## Y3Ni7Ge4 in C2/m
r²SCAN results
magnetization M: 0.00 μ_B/atom

## Tl3(CO3)F in P6_3/m, no. 176
r²SCAN results
magnetization M: 0.00 μ_B/atom

## La2GaGe2 in Immm, no. 71
r²SCAN+rVV10 results
remark: the magnetic order is undecided
magnetization M: 0.08 μ_B/atom

## Bi4Te3S3 in Cm, no. 8
optB86b-vdW results
magnetization M: 0.00 μ_B/atom

## Y2Zr3Si4 in P4_12_12, no. 92
r²SCAN+rVV10 results
magnetization M: 0.00 μ_B/atom

## BaCu in R-3m, no. 166
rev-vdW-DF2 results
magnetization M: 0.00 μ_B/atom

## SrCa2P2 in P-3m1
HSE06 results
magnetization M: 0.00 μ_B/atom

## CaGa2S4 in Imma
r²SCAN results
magnetization M: 0.00 μ_B/atom